Relaxed structures from a DFT study of N on S's site at the perfect screw dislocation in ZnS (F-43m)

They can include metastable forms and reference structures, such as a clean host or a free molecule. Learned potentials proposed many of the starting structures, and made any amorphous part.

The defect in the dipole's cell (NS287Zn288, charge -1), relaxed in r2SCAN:
576
Lattice="20.1315 -18.6379 1.9058 19.5898 18.6379 -1.9058 0 0 15.2456" pbc="T T T"
Zn 24.975 6.634 -0.65
Zn 13.947 9.66 -0.678
Zn 27.182 9.743 -0.744
S 24.978 8.971 -0.601
S 13.952 11.978 -0.625
S 22.776 5.848 -0.535
Zn 18.361 6.573 -0.526
S 18.364 8.905 -0.534
Zn 20.558 9.703 -0.509
S 20.552 12.035 -0.395
Zn 16.134 12.773 -0.435
Zn 22.743 12.833 -0.431
S 16.11 15.094 -0.195
S 22.701 15.163 -0.207
Zn 18.279 15.903 -0.138
S 1.881 -0.382 0.165
Zn 4.057 0.43 0.215
S 34.971 -0.46 0.332
Zn 37.151 0.341 0.25
Zn 11.922 -2.744 0.395
S 8.47 -0.347 0.406
S 4.03 2.754 0.442
S 29.604 -3.344 0.52
Zn 32.696 3.4 0.645
Zn 6.219 3.545 0.615
S 6.224 5.873 0.662
Zn 29.624 -5.689 0.808
S 32.697 5.759 0.788
S 30.457 2.708 0.911
Zn 8.433 6.627 0.882
Zn 10.635 9.748 0.945
Zn 28.286 6.617 1.028
Zn 9.795 -5.764 1.127
S 10.655 2.683 1.063
S 12.851 5.783 1.121
S 28.287 8.958 1.136
Zn 10.637 0.356 1.155
S 26.078 5.879 1.247
S 15.058 8.882 1.24
S 7.592 -6.555 1.308
Zn 29.902 0.503 1.339
Zn 12.866 3.448 1.267
Zn 26.086 3.547 1.294
Zn 15.056 6.554 1.283
Zn 23.868 9.733 1.324
S 9.809 -3.429 1.359
S 17.285 2.679 1.444
S 19.473 5.812 1.387
Zn 21.669 6.608 1.374
S 21.67 8.943 1.39
Zn 17.252 9.673 1.368
Zn 31.699 -2.686 1.508
N 28.133 -0.2 1.498
S 23.888 2.752 1.464
Zn 19.481 3.479 1.492
S 17.25 12.001 1.466
S 23.863 12.069 1.453
Zn 19.436 12.801 1.523
Zn 5.293 -2.662 1.633
S 15.13 -0.46 1.566
Zn 28.104 -2.1 1.683
S 21.727 -0.384 1.734
Zn 17.319 0.349 1.654
Zn 23.914 0.416 1.684
S 19.399 15.128 1.745
Zn 21.578 15.936 1.728
S 19.654 -3.514 2.051
Zn 15.257 -2.765 2.069
Zn 21.841 -2.701 2.069
S 5.169 -0.356 2.101
S 38.298 -0.417 2.121
Zn 0.757 0.391 2.092
S 26.247 -3.399 2.152
Zn 19.738 -15.159 2.32
S 17.515 -6.642 2.343
Zn 19.706 -5.839 2.282
S 13.084 -3.558 2.307
Zn 33.766 0.315 2.262
Zn 7.338 0.454 2.314
S 17.549 -15.96 2.37
S 19.742 -12.824 2.427
Zn 21.936 -12.021 2.438
S 21.946 -9.688 2.42
Zn 17.518 -8.974 2.444
S 24.153 -6.546 2.352
Zn 15.308 -12.1 2.532
Zn 24.145 -8.88 2.488
Zn 26.369 -5.739 2.461
S 31.567 -0.488 2.52
S 33.813 2.654 2.523
S 7.334 2.771 2.532
S 15.321 -9.763 2.578
Zn 13.107 -5.874 2.551
S 28.563 -9.679 2.676
S 30.759 -6.564 2.735
Zn 31.608 6.58 2.721
Zn 29.368 3.544 2.849
S 9.54 5.82 2.817
Zn 10.902 -8.92 2.865
Zn 9.538 3.487 2.923
S 29.391 5.864 2.924
S 11.739 8.918 2.883
S 10.903 -6.582 2.987
Zn 11.747 6.587 2.997
Zn 27.246 0.39 3.147
Zn 13.943 9.675 3.124
Zn 27.182 9.744 3.069
Zn 6.473 -5.785 3.246
Zn 32.96 -5.825 3.151
S 11.807 -0.52 3.213
S 13.97 2.651 3.205
S 27.19 2.762 3.177
S 16.164 5.777 3.204
Zn 24.976 6.635 3.171
S 24.978 8.972 3.216
S 13.944 12 3.167
Zn 16.169 3.444 3.328
S 22.776 5.85 3.279
Zn 18.361 6.574 3.285
S 18.364 8.906 3.276
Zn 20.558 9.704 3.303
S 32.954 -3.519 3.378
Zn 8.593 -2.619 3.419
Zn 13.985 0.31 3.423
S 20.59 2.719 3.411
Zn 22.786 3.515 3.364
S 20.552 12.035 3.416
Zn 16.132 12.781 3.37
Zn 22.744 12.833 3.38
S 6.424 -3.446 3.49
Zn 35.113 -2.752 3.626
S 18.44 -0.418 3.591
S 25.037 -0.33 3.598
Zn 20.629 0.39 3.622
S 16.106 15.104 3.609
S 22.702 15.163 3.604
Zn 18.281 15.906 3.671
Zn 18.549 -2.736 3.936
S 16.369 -3.545 3.994
S 22.969 -3.468 3.997
Zn 25.157 -2.626 4.04
S 1.881 -0.382 3.971
Zn 37.145 0.35 4.048
Zn 4.058 0.429 4.024
S 34.956 -0.443 4.118
S 20.859 -15.919 4.212
S 20.825 -6.6 4.199
Zn 16.409 -5.868 4.245
Zn 23.022 -5.794 4.233
Zn 11.922 -2.743 4.207
S 8.471 -0.347 4.216
Zn 16.421 -15.2 4.295
Zn 23.047 -15.116 4.256
S 23.049 -12.785 4.345
Zn 18.623 -12.067 4.338
S 18.633 -9.732 4.347
Zn 20.829 -8.931 4.318
S 4.028 2.753 4.252
S 16.427 -12.861 4.421
S 25.255 -9.661 4.408
S 14.219 -6.652 4.445
S 27.478 -6.542 4.399
Zn 6.217 3.541 4.426
Zn 25.246 -11.991 4.459
Zn 14.218 -8.981 4.497
S 29.797 -3.492 4.456
Zn 32.702 3.44 4.464
S 6.221 5.868 4.473
Zn 27.461 -8.872 4.552
Zn 30.457 0.322 4.623
S 32.706 5.784 4.603
S 12.011 -9.718 4.74
Zn 29.708 -5.76 4.657
S 30.5 2.678 4.68
Zn 8.43 6.617 4.693
Zn 10.642 9.693 4.778
Zn 9.795 -5.763 4.939
S 10.655 2.682 4.874
S 12.85 5.781 4.932
Zn 28.28 6.627 4.86
Zn 10.637 0.356 4.966
S 15.055 8.885 5.042
S 28.285 8.963 4.954
S 7.591 -6.553 5.121
Zn 12.865 3.447 5.078
Zn 26.093 3.512 5.094
S 26.082 5.857 5.059
Zn 15.053 6.556 5.09
Zn 23.866 9.735 5.138
S 9.809 -3.428 5.172
S 28.285 -0.369 5.229
S 19.47 5.814 5.199
Zn 21.667 6.61 5.187
S 21.668 8.944 5.203
Zn 17.25 9.675 5.176
S 17.285 2.681 5.256
S 23.889 2.756 5.277
Zn 19.48 3.481 5.304
S 17.248 12.004 5.271
S 23.86 12.07 5.267
Zn 19.435 12.803 5.333
Zn 31.792 -2.812 5.377
Zn 5.294 -2.663 5.444
S 15.129 -0.458 5.379
S 21.747 -0.379 5.546
Zn 17.318 0.351 5.467
Zn 23.939 0.429 5.489
Zn 21.581 15.937 5.538
S 19.401 15.131 5.554
S 19.665 -3.509 5.861
Zn 15.257 -2.763 5.881
Zn 21.854 -2.698 5.874
S 5.171 -0.356 5.91
S 38.298 -0.413 5.917
Zn 0.759 0.392 5.897
S 26.278 -3.443 5.994
Zn 28.46 -2.627 6.024
Zn 19.739 -15.158 6.13
Zn 19.712 -5.835 6.091
S 13.084 -3.557 6.119
Zn 33.828 0.308 6.096
Zn 7.34 0.452 6.124
S 17.548 -15.955 6.179
S 19.74 -12.824 6.237
Zn 21.935 -12.025 6.248
S 21.942 -9.693 6.23
S 17.52 -6.637 6.153
S 24.138 -6.565 6.16
Zn 15.32 -12.089 6.345
Zn 17.523 -8.968 6.255
Zn 24.141 -8.895 6.296
Zn 26.346 -5.773 6.263
S 31.67 -0.526 6.347
S 33.826 2.656 6.331
S 7.333 2.769 6.343
S 15.327 -9.754 6.389
Zn 13.107 -5.874 6.362
S 28.56 -9.691 6.487
Zn 31.601 6.578 6.537
S 30.79 -6.63 6.592
Zn 29.398 3.477 6.627
S 9.538 5.814 6.63
Zn 10.903 -8.92 6.678
Zn 9.537 3.482 6.735
S 29.397 5.82 6.724
S 11.746 8.895 6.714
S 10.903 -6.582 6.799
Zn 11.748 6.568 6.818
Zn 13.952 9.648 6.943
Zn 27.181 9.745 6.886
Zn 32.979 -5.883 6.988
S 11.806 -0.519 7.025
S 13.968 2.652 7.018
S 27.197 2.753 6.996
S 16.16 5.78 7.015
Zn 24.978 6.628 6.977
S 24.978 8.966 7.026
S 13.961 11.967 6.997
Zn 6.471 -5.785 7.06
Zn 16.167 3.447 7.139
S 22.776 5.849 7.091
Zn 18.358 6.576 7.096
S 18.359 8.909 7.087
Zn 20.554 9.706 7.115
S 32.984 -3.574 7.246
Zn 8.59 -2.619 7.232
Zn 13.984 0.311 7.235
Zn 27.227 0.42 7.171
S 20.591 2.718 7.222
Zn 22.786 3.516 7.179
S 20.546 12.038 7.229
Zn 16.142 12.768 7.188
Zn 22.739 12.834 7.194
S 6.421 -3.446 7.304
S 18.445 -0.417 7.401
S 25.036 -0.356 7.415
Zn 20.635 0.389 7.43
S 16.124 15.089 7.43
S 22.696 15.165 7.419
Zn 35.138 -2.761 7.453
Zn 18.292 15.904 7.486
Zn 18.552 -2.735 7.744
S 16.371 -3.544 7.804
S 22.97 -3.473 7.808
S 1.886 -0.38 7.777
Zn 4.062 0.43 7.833
Zn 25.165 -2.663 7.862
S 35.007 -0.456 7.937
Zn 37.182 0.354 7.861
S 20.859 -15.918 8.022
S 20.823 -6.601 8.01
Zn 23.02 -5.8 8.042
Zn 11.92 -2.744 8.018
S 8.469 -0.348 8.029
Zn 16.429 -15.194 8.109
Zn 23.048 -15.117 8.067
Zn 20.829 -8.932 8.129
Zn 16.41 -5.868 8.055
S 4.03 2.753 8.063
S 16.432 -12.856 8.234
S 23.047 -12.787 8.157
Zn 18.627 -12.064 8.15
S 18.634 -9.73 8.158
S 25.251 -9.666 8.219
S 27.46 -6.554 8.209
S 29.69 -3.444 8.188
Zn 6.219 3.542 8.237
Zn 25.245 -11.995 8.27
Zn 14.217 -8.982 8.309
S 14.219 -6.652 8.256
Zn 32.717 3.438 8.274
S 6.222 5.868 8.285
Zn 27.46 -8.885 8.363
Zn 29.672 -5.757 8.422
Zn 30.508 0.339 8.366
S 32.709 5.783 8.415
S 30.512 2.68 8.488
Zn 8.431 6.617 8.505
S 12.009 -9.72 8.553
Zn 10.634 9.714 8.581
S 10.653 2.681 8.688
Zn 28.291 6.607 8.66
Zn 9.794 -5.764 8.751
Zn 10.635 0.355 8.779
S 12.85 5.778 8.754
S 28.288 8.948 8.761
S 7.59 -6.554 8.935
Zn 12.865 3.444 8.894
Zn 26.092 3.519 8.915
S 26.084 5.856 8.869
Zn 15.055 6.549 8.908
S 15.057 8.878 8.867
Zn 23.866 9.732 8.947
S 9.808 -3.429 8.983
S 19.469 5.813 9.008
Zn 21.666 6.61 8.998
S 21.667 8.944 9.012
Zn 17.25 9.672 8.994
Zn 31.779 -2.742 9.133
S 28.332 -0.351 9.12
S 17.283 2.681 9.066
S 23.893 2.748 9.086
Zn 19.478 3.481 9.113
S 17.245 12 9.096
S 23.86 12.068 9.076
S 15.13 -0.459 9.189
Zn 19.431 12.803 9.15
Zn 5.289 -2.662 9.258
Zn 17.319 0.351 9.276
Zn 23.941 0.42 9.31
S 21.749 -0.381 9.358
S 19.393 15.13 9.379
Zn 21.573 15.938 9.356
S 19.663 -3.51 9.671
Zn 15.255 -2.764 9.689
Zn 21.851 -2.701 9.683
S 5.168 -0.355 9.724
S 38.326 -0.415 9.727
Zn 0.779 0.395 9.708
S 26.283 -3.446 9.82
Zn 19.745 -15.155 9.943
Zn 19.71 -5.836 9.902
S 13.083 -3.559 9.929
Zn 28.47 -2.629 9.918
Zn 33.844 0.294 9.894
Zn 7.337 0.453 9.938
S 17.556 -15.953 9.992
S 19.742 -12.823 10.049
S 21.941 -9.693 10.042
S 17.518 -6.637 9.965
S 24.133 -6.567 9.972
Zn 21.936 -12.024 10.06
Zn 17.523 -8.968 10.067
Zn 24.139 -8.896 10.107
Zn 26.339 -5.776 10.078
S 31.685 -0.534 10.101
S 33.828 2.645 10.144
Zn 15.321 -12.088 10.158
S 15.326 -9.753 10.201
Zn 13.106 -5.875 10.173
S 7.333 2.771 10.156
S 28.559 -9.69 10.3
Zn 31.602 6.573 10.35
S 30.77 -6.6 10.375
Zn 29.401 3.467 10.444
S 9.538 5.82 10.443
Zn 10.901 -8.923 10.49
Zn 9.537 3.486 10.548
S 29.399 5.813 10.535
S 11.734 8.92 10.526
S 10.902 -6.584 10.61
Zn 11.744 6.587 10.63
Zn 27.183 9.739 10.693
Zn 32.973 -5.891 10.793
S 11.806 -0.521 10.836
S 13.969 2.649 10.831
S 27.195 2.758 10.816
S 16.164 5.775 10.829
Zn 24.978 6.627 10.788
S 24.978 8.965 10.835
Zn 13.946 9.657 10.759
S 13.942 11.977 10.817
Zn 6.47 -5.785 10.872
S 22.776 5.847 10.899
Zn 18.36 6.573 10.908
S 18.363 8.904 10.9
Zn 20.556 9.704 10.926
S 32.975 -3.586 11.008
Zn 8.591 -2.619 11.043
Zn 13.984 0.308 11.046
S 20.589 2.717 11.03
Zn 16.168 3.442 10.952
Zn 22.784 3.513 10.987
S 20.55 12.035 11.04
Zn 16.127 12.773 11.005
Zn 22.741 12.833 11.004
S 6.421 -3.446 11.115
Zn 27.236 0.431 11.064
S 18.444 -0.418 11.211
S 25.043 -0.357 11.235
Zn 20.635 0.388 11.241
S 22.7 15.164 11.229
Zn 35.131 -2.769 11.257
S 16.087 15.093 11.259
Zn 18.262 15.902 11.307
S 16.365 -3.546 11.613
S 22.963 -3.474 11.619
Zn 18.545 -2.736 11.551
S 1.882 -0.38 11.599
Zn 4.059 0.43 11.649
Zn 25.155 -2.664 11.678
S 35.042 -0.464 11.721
Zn 37.204 0.353 11.663
S 20.864 -15.916 11.835
S 20.819 -6.603 11.822
Zn 11.921 -2.745 11.829
S 8.469 -0.348 11.841
Zn 16.429 -15.199 11.923
Zn 23.051 -15.115 11.88
Zn 20.828 -8.933 11.941
Zn 16.408 -5.87 11.867
Zn 23.015 -5.8 11.855
S 29.678 -3.433 11.941
S 4.03 2.755 11.877
S 16.432 -12.86 12.046
S 23.049 -12.786 11.969
Zn 18.627 -12.066 11.963
S 18.633 -9.732 11.97
S 25.249 -9.666 12.031
S 27.449 -6.555 12.021
Zn 25.246 -11.995 12.083
Zn 14.216 -8.984 12.121
S 14.217 -6.654 12.068
Zn 32.716 3.429 12.09
Zn 6.219 3.545 12.05
S 6.223 5.872 12.098
Zn 27.455 -8.886 12.177
Zn 29.653 -5.748 12.219
S 32.709 5.777 12.226
Zn 30.507 0.343 12.255
S 30.509 2.681 12.314
Zn 8.432 6.624 12.318
S 12.008 -9.724 12.365
Zn 10.625 9.75 12.394
S 10.654 2.683 12.499
Zn 28.289 6.604 12.468
Zn 9.794 -5.765 12.562
Zn 10.636 0.356 12.59
S 12.85 5.782 12.56
S 28.287 8.946 12.571
S 7.591 -6.558 12.744
Zn 12.865 3.447 12.704
Zn 26.085 3.517 12.736
S 26.081 5.857 12.68
Zn 15.056 6.551 12.719
S 15.058 8.879 12.676
S 9.808 -3.431 12.794
S 19.471 5.811 12.82
Zn 21.668 6.608 12.808
S 21.669 8.942 12.823
Zn 17.252 9.671 12.804
Zn 23.866 9.734 12.756
Zn 31.846 -2.728 12.887
S 17.285 2.679 12.878
S 23.885 2.748 12.896
Zn 19.48 3.479 12.925
S 17.249 11.998 12.902
S 23.862 12.069 12.886
S 15.129 -0.461 13
S 28.332 -0.299 13.012
Zn 19.434 12.801 12.959
Zn 5.291 -2.661 13.069
Zn 17.317 0.349 13.086
Zn 23.949 0.421 13.132
S 21.749 -0.379 13.168
S 19.397 15.128 13.181
Zn 21.576 15.937 13.164
S 19.648 -3.513 13.479
Zn 15.256 -2.766 13.503
Zn 21.829 -2.698 13.483
S 5.169 -0.355 13.537
Zn 0.76 0.39 13.529
S 26.28 -3.434 13.628
S 38.301 -0.416 13.559
Zn 19.708 -5.839 13.715
S 13.083 -3.56 13.741
Zn 28.466 -2.573 13.657
Zn 33.857 0.259 13.662
Zn 7.338 0.454 13.749
S 17.558 -15.954 13.805
Zn 19.745 -15.155 13.755
S 17.516 -6.64 13.777
S 24.13 -6.564 13.783
S 31.765 -0.625 13.832
Zn 36.007 3.432 13.828
S 19.742 -12.822 13.862
Zn 21.936 -12.024 13.872
S 21.941 -9.693 13.854
Zn 17.521 -8.971 13.879
Zn 24.139 -8.894 13.92
Zn 26.332 -5.762 13.887
Zn 15.319 -12.092 13.969
S 15.325 -9.757 14.013
Zn 13.105 -5.876 13.985
S 33.822 2.623 13.954
S 7.334 2.772 13.967
S 28.557 -9.681 14.113
S 30.739 -6.555 14.195
Zn 31.598 6.569 14.158
Zn 10.901 -8.925 14.301
Zn 29.362 3.466 14.261
S 9.539 5.822 14.253
S 29.393 5.814 14.346
S 11.738 8.921 14.321
S 10.902 -6.586 14.421
Zn 9.538 3.488 14.358
Zn 11.745 6.59 14.435
Zn 32.956 -5.874 14.618
S 11.807 -0.52 14.647
S 13.97 2.65 14.641
S 27.173 2.749 14.633
S 16.164 5.776 14.64
Zn 6.472 -5.785 14.68
S 20.589 2.716 14.843
Zn 16.169 3.443 14.763
Zn 22.786 3.513 14.802
S 32.914 -3.581 14.872
S 6.423 -3.447 14.925
Zn 8.592 -2.619 14.854
Zn 13.985 0.309 14.857
S 18.439 -0.42 15.022
Zn 20.628 0.387 15.048
Zn 35.07 -2.774 15.094
S 25.036 -0.352 15.054
Zn 27.277 0.423 15.091
S 16.367 -3.547 15.427
S 22.921 -3.484 15.419
Zn 18.548 -2.738 15.368
Zn 25.085 -2.659 15.458
S 20.861 -15.919 15.648
S 20.818 -6.607 15.635
Zn 23.048 -15.115 15.692
Zn 16.407 -5.871 15.679
Zn 23.015 -5.807 15.672
S 23.049 -12.785 15.781
Zn 18.623 -12.07 15.775
S 18.631 -9.736 15.782
S 25.251 -9.659 15.844
Zn 20.826 -8.936 15.754
S 27.446 -6.542 15.829
S 16.428 -12.866 15.858
Zn 25.245 -11.99 15.895
Zn 14.214 -8.986 15.932
S 14.216 -6.656 15.88
Zn 27.457 -8.876 15.991
S 12.007 -9.727 16.176
